DFT results

YLaGe₂ (space group Pmc2₁)
functional: DFT-r2SCAN
remark: metallic, and in good metals electrons carry most of the heat
bulk over shear modulus: 1.58
longitudinal sound speed: 4.74 km/s
transverse sound speed: 2.78 km/s
mean sound speed: 3.08 km/s
Debye temperature: 314 K
minimum lattice thermal conductivity: 0.67 W/(m K)

ScZr2Pd9 (space group P4/mmm)
functional: DFT-r2SCAN
colour CIELAB (L*): 84
colour CIELAB (a*): -2
colour CIELAB (b*): -3
colour CIELAB (C*): 3